{"formula": "Hf3S4Se2", "sg": "C2/m", "case": "sheet, 2 layers", "xc": "rev-vdW-DF2", "CBM depth below vacuum [eV]": 5.32}
{"formula": "PtAs2 (platinum diarsenide)", "sg": "No. 164", "case": "(10-11) surface, slab thickness = 15.7 Å", "xc": "PBE", "WF [eV]": 4.72}